First-principles data

Calculations on KTe6U2 (space group Immm) with PBEsol yield a density of states within about 0.2 eV of the Fermi energy of 1.680 states/eV per atom, a spin polarization near E_F of 92.34 % and a maximum atom-resolved spin moment of 1.916 μ_B. Calculations on AlGaPTa6 (space group P-6) (constrained to the Zr6AlGaP lattice) with rev-vdW-DF2 yield a density of states within about 0.2 eV of the Fermi energy of 0.662 states/eV per atom. Calculations on CoGa4IrSc2 (space group Amm2) with WC yield a density of states within about 0.2 eV of the Fermi energy of 0.692 states/eV per atom. With PBEsol, we obtain for Mn2CrGeS6 (space group R3) a density of states within about 0.2 eV of the Fermi energy of 0.487 states/eV per atom, a spin polarization near E_F of -76.74 % and a maximum atom-resolved spin moment of 2.403 μ_B.